Task: estimate the PET-OMat-S (machine-learned potential) result for Al2RhRu2Nb (No. 99).
Answer: Hill-averaged shear modulus GH 84.22 GPa, Hill Young's modulus EH 221.2 GPa, c11 275.1 GPa, c12 136.9 GPa, c13 162.1 GPa and c33 315.4 GPa

Q: What does DFT (PBEsol) give for Yb2O2Te (No. 164) (at a pressure of 3 GPa) (remark: 4f levels left out)?
A: The Hill-averaged shear modulus GH is 72.38 GPa, the Hill Young's modulus EH is 183.1 GPa, the c11 is 212.3 GPa, the c12 is 91.68 GPa and the c13 is 80.74 GPa.

Q: What does PET-OMat-S (machine-learned potential) give for Al5Co4Ru (No. 123)?
A: The Hill-averaged shear modulus GH is 105.0 GPa, the Hill Young's modulus EH is 263.2 GPa, the c11 is 269.5 GPa, the c12 is 130.2 GPa, the c13 is 126.7 GPa and the c33 is 296.4 GPa.

Task: estimate the PET-OMAD-S (machine-learned potential) result for Ir5Hf3 (No. 55).
Answer: Hill-averaged shear modulus GH 106.4 GPa, Hill Young's modulus EH 278.3 GPa, Poisson's ratio from the Hill-averaged bulk and shear moduli 0.308, polycrystalline longitudinal elastic wave velocity vl 4.449 km/s, aggregate shear-wave velocity VS 2.346 km/s and Debye temperature derived from elastic moduli 309.5 K

Task: estimate the PET-MAD-S 1.6 (machine-learned potential) result for TaCsF3 (No. 194).
Answer: Hill-averaged shear modulus GH 13.41 GPa, Hill Young's modulus EH 35.85 GPa, c11 38.60 GPa, c12 28.78 GPa, c13 21.38 GPa and c33 146.4 GPa

Task: estimate the PET-MAD-S 1.6 (machine-learned potential) result for Zn3RhLa4 (No. 25) (remark: doubtful: it relaxed to a cell whose proportions differ from the given one's by over 8%).
Answer: Hill-averaged shear modulus GH 9.36 GPa, Hill Young's modulus EH 26.26 GPa, Poisson's ratio from the Hill-averaged bulk and shear moduli 0.403, polycrystalline longitudinal elastic wave velocity vl 2.913 km/s, aggregate shear-wave velocity VS 1.173 km/s and Debye temperature derived from elastic moduli 133.4 K

Task: estimate the MACE-MPA-0 (machine-learned potential) result for Zn3CdSe2Te2 (No. 160).
Answer: Hill-averaged shear modulus GH 19.09 GPa, Hill Young's modulus EH 50.29 GPa, c11 76.35 GPa, c12 32.85 GPa, c13 27.45 GPa and c33 84.33 GPa

Task: estimate the hybrid DFT (HSE06) result for L12 Cu3Pd (No. 221).
Answer: Hill-averaged shear modulus GH 41.36 GPa, Hill Young's modulus EH 113.0 GPa, c11 163.9 GPa, c12 128.3 GPa, c44 71.99 GPa and Poisson's ratio from the Hill-averaged bulk and shear moduli 0.366

Task: estimate the DFT (r2SCAN) result for NbTaGa2O8 (No. 65) (at a pressure of 6 GPa).
Answer: Hill-averaged shear modulus GH 107.7 GPa, Hill Young's modulus EH 282.4 GPa, Poisson's ratio from the Hill-averaged bulk and shear moduli 0.312, polycrystalline longitudinal elastic wave velocity vl 7.476 km/s and aggregate shear-wave velocity VS 3.910 km/s

Task: estimate the PBEsol+D3 result for Ca3BaO4 (No. 221).
Answer: Hill-averaged shear modulus GH 64.11 GPa, Hill Young's modulus EH 159.6 GPa, c11 207.6 GPa, c12 52.32 GPa and c44 56.40 GPa

Q: What does EAM (force field) give for MgPt8 (I4/mmm)?
A: The Hill-averaged shear modulus GH is 53.51 GPa, the Hill Young's modulus EH is 149.4 GPa, the c11 is 308.5 GPa, the c12 is 183.9 GPa, the c13 is 218.7 GPa and the c33 is 306.7 GPa.

Q: What does MACE-MPA-0 (machine-learned potential) give for Ga2CoIr2FeHf2 (No. 115)?
A: The Hill-averaged shear modulus GH is 68.21 GPa, the Hill Young's modulus EH is 183.3 GPa, the c11 is 311.3 GPa, the c12 is 103.4 GPa, the c13 is 171.8 GPa and the c33 is 242.0 GPa.

Q: What does SevenNet-0 (machine-learned potential) give for Lu2CaO4 (No. 227)?
A: The Hill-averaged shear modulus GH is 46.56 GPa, the Hill Young's modulus EH is 123.5 GPa, the c11 is 161.0 GPa, the c12 is 97.06 GPa, the c44 is 59.93 GPa and the Poisson's ratio from the Hill-averaged bulk and shear moduli is 0.326.

Task: estimate the PET-OMAD-S (machine-learned potential) result for HfCu2S2Se (No. 12).
Answer: Hill-averaged shear modulus GH 21.53 GPa, Hill Young's modulus EH 56.36 GPa, Poisson's ratio from the Hill-averaged bulk and shear moduli 0.309, polycrystalline longitudinal elastic wave velocity vl 3.473 km/s, aggregate shear-wave velocity VS 1.826 km/s and Debye temperature derived from elastic moduli 226.9 K

Task: estimate the PET-OMat-S (machine-learned potential) result for Pb3STe2 (Immm).
Answer: Hill-averaged shear modulus GH 19.48 GPa, Hill Young's modulus EH 50.78 GPa, Poisson's ratio from the Hill-averaged bulk and shear moduli 0.303, polycrystalline longitudinal elastic wave velocity vl 2.990 km/s, aggregate shear-wave velocity VS 1.589 km/s and Debye temperature derived from elastic moduli 165.5 K

Q: What does PET-MAD-S 1.6 (machine-learned potential) give for V6C3N (No. 146)?
A: The Hill-averaged shear modulus GH is 127.5 GPa, the Hill Young's modulus EH is 326.6 GPa, the c11 is 403.0 GPa, the c12 is 167.6 GPa, the c13 is 173.6 GPa and the c33 is 404.2 GPa.